YWO₃N in P4₁; DFT-r2SCAN; bulk modulus: 141 GPa
Mg₆CoO₈ in Fm3̄m; r2SCAN+U; bulk modulus: 154 GPa